* MnCoGa2 (space group P4/mmm): PBEsol electronic density of states near the Fermi level (within about 0.2 eV) 0.445 states/eV per atom, Fermi-surface average of vF 4.251 10⁵ m/s, electron spin polarization in an energy window around EF -16.49 %, maximum site-projected spin moment 2.356 Bohr magnetons
* Zr4Al2CN (space group P-3m1): PBE electronic density of states near the Fermi level (within about 0.2 eV) 0.365 states/eV per atom